Pt3Ni3Al2 (Pmmm, #47), +0.8% isotropic strain within the (001) plane by GGA-PBE -> maximum first-shell bond length around aluminum 2.767 angstrom, strain along the (001) plane normal -0.943 %
Al2ZrO5 (Cmcm), +2% biaxial strain in the (001) plane by r²SCAN -> maximum first-shell bond length around aluminum 2.181 angstrom, strain along the (001) plane normal -2.088 %
AlB3N4 (Imm2, #44), at 4.5 GPa by r2SCAN+D3(BJ) -> maximum first-shell bond length around aluminum 1.685 angstrom, ΔV/V0 -8.998 %
Sc2Mo4Al3C3 (Cmcm), +1.6% biaxial strain in the (001) plane by GGA-PBE -> maximum first-shell bond length around aluminum 2.817 angstrom, strain along the (001) plane normal -1.153 %
Al5InWO12 (P1, #1), +1% isotropic strain within the (001) plane by GGA-PBE -> maximum first-shell bond length around aluminum 2.112 angstrom, strain along the (001) plane normal -1.197 %
Ta3Al5 (Pmmm, #47), +2% isotropic strain within the (001) plane by GGA-PBE -> maximum first-shell bond length around aluminum 2.999 angstrom, strain along the (001) plane normal -1.953 %
Ga2AlAs3 (Imm2), +1.6% biaxial strain in the (001) plane by GGA-PBEsol -> maximum first-shell bond length around aluminum 2.474 angstrom, strain along the (001) plane normal -1.583 %
eta2-AlCu, +1.6% isotropic strain within the (100) plane by GGA-PBE -> maximum first-shell bond length around aluminum 3.107 angstrom, strain along the (100) plane normal -1.034 %